First-principles data

Ca<sub>3</sub>NF<sub>3</sub> (P2<sub>1</sub>/m) was studied in r²SCAN, where its average electron effective mass equals 0.56 m₀.

Within r²SCAN, V4Co4Si3Ge (P-43m) is found to have an average electron effective mass of 0.41 m₀.